Ag5H3F2 (#12) by PBEsol → bulk elastic modulus 93 GPa
Ga2TaAsO8 (Cmmm) by SevenNet-l3i5 (machine-learned potential) → bulk elastic modulus 176 GPa
HfAg2Br2Cl4 (#12) by PET-OMAD-S+D3(BJ) (machine-learned potential) → bulk elastic modulus 23 GPa
InCu2Ni (#123) by PBEsol → bulk elastic modulus 148 GPa
ordered Mo0.5W1.5Nb (#123) by PBEsol → bulk elastic modulus 269 GPa
ZnCaO2 (#123) by PBEsol → bulk elastic modulus 138 GPa
Tl3PS3 (R3m) by PBEsol → bulk elastic modulus 26 GPa
BiRuSe (#14) by r2SCAN → bulk elastic modulus 118 GPa
Al8HfY3 (#156) by PBEsol → bulk elastic modulus 92 GPa
GaYCO (#166) by PBEsol → bulk elastic modulus 157 GPa
VMo (Pm-3m) by PBEsol → bulk elastic modulus 244 GPa
Zn6Se5S (#157) by PET-OMat-S (machine-learned potential) → bulk elastic modulus 57 GPa
Cd2SrN2 (#164) by SevenNet-0 (machine-learned potential) → bulk elastic modulus 74 GPa
Cu2Ti (#191) by PBEsol → bulk elastic modulus 153 GPa
Al3GaIn2P6 (#21) by PET-MAD-S 1.6 (machine-learned potential) → bulk elastic modulus 74 GPa
Hf2Mg2As3P (#6) by PET-OMat-S (machine-learned potential) → bulk elastic modulus 81 GPa
W6Nb (#166) by GFN1-xTB (tight binding) → bulk elastic modulus 299 GPa
GaZn2Eu2Ca (#107) by PBEsol → bulk elastic modulus 41 GPa
KBe4Sb3 (P4/mmm) by MACE-MPA-0 (machine-learned potential) → bulk elastic modulus 41 GPa
SnInAgTe4 (#82) by MACE-MPA-0+D3(BJ) (machine-learned potential) → bulk elastic modulus 29 GPa
Ir2Ru4MoW (#38) by PBEsol → bulk elastic modulus 353 GPa
Li3Tl2I5 (#12) by LDA (remark: doubtful: this method may have relaxed the cell to another structure than the given one) → bulk elastic modulus 26 GPa
Co4FeZr (#216) by MACE-MPA-0 (machine-learned potential) → bulk elastic modulus 193 GPa
Na3K3Sb2AsH3 (#146) by PBEsol → bulk elastic modulus 16 GPa